compound  case  method  remark  QCC C_Q for Zn-67 [MHz]  EFG asymmetry parameter η
low-density amorphous InGaZnO4 (4.75 g/cm³)  Zn atom (bonded to 4 O at 1.91 to 2.09 Å), pristine structure from quench run 2  r2SCAN meta-GGA  such values missed their lab check; a learned potential made the glass  13.9  0.69